Simulation summary

PBEsol predicts that Zn₃Hg₂MgTe₆ (Pmm2, No. 25) has a mh* (harmonic average over directions) of 0.142 m₀, an isotropic shear modulus μ (Hill approximation) of 17.25 GPa, a Hill Young's modulus EH of 45.85 GPa, a VRH Poisson's ratio of 0.329 and a longitudinal wave velocity of the polycrystalline aggregate of 3.301 km s⁻¹.
WC gives orthorhombic distrontium germanide (Pnma, No. 62) a mh* (harmonic average over directions) of 0.204 m₀.
r2SCAN+D3(BJ) predicts that C₂₈H₁₂F₄N₄O₂S₂ (P1̄, No. 2) (at 2 gigapascals) (remark: doubtful: two programs disagree under rVV10) has a mh* (harmonic average over directions) of 1.076 m₀.
PBEsol gives Mg6S5Te (C2) (remark: doubtful) a mh* (harmonic average over directions) of 0.999 m₀.
HSE06 gives ZrBaS₄ (C2/c, No. 15) (at the lattice parameters of BaTiS₄) (remark: doubtful) a mh* (harmonic average over directions) of 1.212 m₀.
LDA predicts that Zn₈S₆TeSe (Pm, No. 6) has a mh* (harmonic average over directions) of 0.365 m₀.
LDA predicts that face-centered cubic argon (remark: doubtful) has a mh* (harmonic average over directions) of 2.553 m₀.
SCAN predicts that PbZrMg₂O₆ (R3, No. 146) (+2% biaxial strain parallel to (0001)) (remark: doubtful) has a mh* (harmonic average over directions) of 2.445 m₀.
LDA predicts that Mg2Ge3ZnO6 (Pm) has a mh* (harmonic average over directions) of 1.202 m₀.
optB88-vdW predicts that CsRbCdFeH6 (P3m1) (remark: doubtful) has a mh* (harmonic average over directions) of 7.902 m₀.
PBEsol+D3(BJ) gives C₂₆H₂₆F₂N₂S₃ (P1̄, No. 2) (remark: doubtful) a mh* (harmonic average over directions) of 3.903 m₀.
PBEsol predicts that BT2 (BaTi₂O₅) (Pnma, No. 62) has a mh* (harmonic average over directions) of 9.218 m₀.
PBEsol gives PbSnAlLiO₆ (R3, No. 146) (remark: doubtful) a mh* (harmonic average over directions) of 2.072 m₀.
rVV10 predicts that C₁₀H₄F₂O₂S (Pnma, No. 62) (at 1.5 gigapascals) has a mh* (harmonic average over directions) of 5.802 m₀.
r2SCAN gives Mg2PbZnS4 (P3m1) (remark: doubtful) a mh* (harmonic average over directions) of 1.677 m₀.
r2SCAN gives Cd₂Zn₃S₂Te₃ (Cm, No. 8) a mh* (harmonic average over directions) of 0.397 m₀.
GLLB-SC gives Cu6SnMoS8 (F-43m) (at 8 GPa) a mh* (harmonic average over directions) of 0.512 m₀.
PBEsol predicts that VKCl₆ (F4̄3m, No. 216) (ε_[111] = +1%, uniaxial) (remark: doubtful) has a mh* (harmonic average over directions) of 1.520 m₀.
r2SCAN predicts that CoLaH₆ (R3̄m, No. 166) (remark: doubtful) has a mh* (harmonic average over directions) of 8.738 m₀.
LDA gives AlInTeSe₂ (Cm, No. 8) (remark: doubtful: the gap is so narrow that the bands may be inverted) a mh* (harmonic average over directions) of 0.608 m₀.
GAM predicts that RbIn2GaI4 (P2/m) (remark: doubtful) has a mh* (harmonic average over directions) of 0.451 m₀.
LDA gives HfSrP₂O₈ (P3̄, No. 147) a mh* (harmonic average over directions) of 2.128 m₀.
mBEEF gives PtNiBa₂O₆ (P3m1, No. 156) (remark: doubtful) a mh* (harmonic average over directions) of 3.102 m₀.
TPSS gives Cd₃Pb₃SSe₅ (P3m1, No. 156) a mh* (harmonic average over directions) of 0.443 m₀.